Calculations on HfNbSi in Ima2 with PET-OMat-S (machine-learned potential) yield a formation energy from the elements of -0.66 eV atom⁻¹.
Calculations on ZnPt₃Y₂ in #166 with MACE-MPA-0 (machine-learned potential) (remark: without LO-TO splitting) yield a highest Γ-point phonon frequency of 231 cm^-1.
Calculations on HgAgLiSiSe₃Te in #1 with r²SCAN+SOC yield a cell volume per atom of 26.2 Å³ per atom.
Calculations on ZnRbSb in #187 with DFT-r2SCAN yield a cell volume per atom of 33.8 Å³ per atom.
Calculations on ZnS in P6222 with rev-vdW-DF2 (remark: doubtful: the pseudopotential, basis or grid may have caused an error) yield a highest Γ-point phonon frequency of the simulation cell of 325.0 cm^-1.
With DFT-r2SCAN, we obtain for Sn₄Ni₂Pd in #166 (at 16 GPa) a lattice constant a of 4.001 angstrom, a unit-cell edge length c of 25.88 angstrom, a volumetric mass density of 9.700 g cm⁻³, a nearest-neighbor distance averaged over all atoms of 2.525 angstrom, a shortest Pd nearest-neighbour distance of 2.557 angstrom and a maximum distance from Pd to its first-shell neighbors of 2.673 angstrom.
Calculations on SrNiGeN in P4/nmm with SevenNet-0 (machine-learned potential) yield a single-crystal elastic constant C44 of 29.93 GPa, a Hill-averaged Poisson ratio of 0.338, a polycrystalline longitudinal sound velocity of 4.268 km/s, a vt (polycrystal) of 2.111 km/s and a Debye temperature ΘD from the average sound velocity of 276.7 K.
Calculations on Ba4SbTe2I in I4/mmm with PET-OMAD-S (machine-learned potential) yield a formation energy from the elements of -1.59 eV atom⁻¹.
With DFT-r2SCAN, we obtain for Al₅AsSb₄ in #160 (+3% uniaxial strain along [1-100], other dimensions held) a wavenumber of the lowest-lying optical phonon at the Brillouin zone centre (negative if imaginary) of 41.07 cm^-1.
With PET-OMAD-S (machine-learned potential), we obtain for ZrSSe in Pnma a Voigt–Reuss–Hill shear modulus of 36.84 GPa, a VRH-averaged elastic modulus E of 95.52 GPa, a Hill-averaged Poisson ratio of 0.296, a polycrystalline longitudinal sound velocity of 4.862 km/s, a vt (polycrystal) of 2.615 km/s and a Debye temperature ΘD from the average sound velocity of 316.2 K.
With HISS, we obtain for GeSi₅C₂ in #25 (remark: doubtful) a calculated minimum direct band gap of 0.684 eV.
With PET-OMat-S (machine-learned potential), we obtain for CdGe₂SeTe₂ in #156 (remark: doubtful: it includes the strain energy of another functional's geometry) a formation energy from the elements of -0.20 eV atom⁻¹.
With SevenNet-0+D3(BJ) (machine-learned potential), we obtain for Sr₄SbTe₂Cl in #139 a formation energy from the elements of -1.68 eV atom⁻¹.
Calculations on ZnIrCu₂ in #123 with BEEF-vdW yield a formation energy from the elements of -0.08 eV atom⁻¹.
Calculations on CdAg₂GeSe₂S₂ in #5 with DFT-PBEsol yield a formation energy from the elements of -0.30 eV atom⁻¹.
With DFT-r2SCAN, we obtain for Ac₂NSeI in #12 a cell volume per atom of 32.0 Å³ per atom.
With HISS, we obtain for Ni₂Ge (dinickel germanide) in #194 (+1% biaxial strain in the (11-20) plane, other dimensions held) an electronic density of states near the Fermi level (within about 0.2 eV) of 0.367 states/eV per atom, a strain energy per atom of 2.928 meV per atom and a mean in-plane normal stress in the tension-positive convention of 4.095 GPa.
Calculations on Ti₃S in #167 with DFT-r2SCAN yield a lattice constant a of 5.434 angstrom, a unit-cell edge length c of 15.99 angstrom, a volumetric mass density of 4.280 g cm⁻³ and a nearest-neighbor distance averaged over all atoms of 2.303 angstrom.
With HSE06+D3, we obtain for CaSeS in #63 a calculated minimum direct band gap of 1.712 eV.
With HSE03, we obtain for OsCuLa₂Si₆ in #38 an electronic density of states near the Fermi level (within about 0.4 eV) of 0.283 states/eV per atom and a ΔH_mix relative to LaCuSi₃ (I4mm) and LaOsSi₃ (I4mm) of -24.39 meV per atom.
Calculations on Zr3SiSe in Cmcm with DFT-PBEsol (remark: without LO-TO splitting) yield a highest Γ-point phonon frequency of 358 cm^-1.
With r²SCAN+D3(BJ), we obtain for Lu₅N₄ in #166 a cell volume per atom of 14.8 Å³ per atom.
Calculations on C15 Co₂Ti in #227 (+3% biaxial strain in the (110) plane) with MS-PBEl yield a calculated band gap of 0.00 eV.
With DFT-HSE06, we obtain for Ba2SrSb2AsP3 in Cm a formation energy from the elements of -0.70 eV atom⁻¹.
Calculations on Al₂Li₂SeS₃ in #5 with HISS yield a Debye temperature ΘD from the average sound velocity of 380.7 K.
Calculations on Cd₅S₂SeTe₂ in #160 with DFT-r2SCAN yield a mh* (harmonic average over directions) of 0.264 mₑ.
Calculations on La₂AsTe in #166 (-0.5% biaxial strain in the (11-20) plane) with DFT-r2SCAN (remark: without LO-TO splitting) yield a highest Γ-point phonon frequency of 173 cm^-1.
With DFT (LDA), we obtain for Hg₄SSe₂Te in #65 (on the lattice of Eu4SSe2Te) an electronic density of states near the Fermi level (within about 0.2 eV) of 0.663 states/eV per atom.
With DFT-PBEsol, we obtain for VZr₃CN in #44 an electronic density of states near the Fermi level (within about 0.2 eV) of 0.539 states/eV per atom, a Voigt–Reuss–Hill shear modulus of 95.05 GPa, a VRH-averaged elastic modulus E of 240.3 GPa, a Hill-averaged Poisson ratio of 0.264, a polycrystalline longitudinal sound velocity of 6.780 km/s and a vt (polycrystal) of 3.839 km/s.
Calculations on MoSi2-type PdZr₂ in #139 (+3% shear strain between [110] and [001]) with PET-MAD-S 1.6 (machine-learned potential) yield a strain energy per atom of 3.221 meV per atom and a shear stress σs of 1.661 GPa.
With HISS, we obtain for W₅Ta in #65 a wavenumber of the lowest-lying optical phonon at the Brillouin zone centre (negative if imaginary) of 161.7 cm^-1.
Calculations on Al₂Na₆As₃P in #8 with DFT-HSE06 (remark: doubtful: it includes the strain energy of another functional's geometry) yield a ΔH_mix relative to Na₃AlAs₂ (Ibam) and Na₃AlP₂ (Ibam) of 0.852 meV per atom.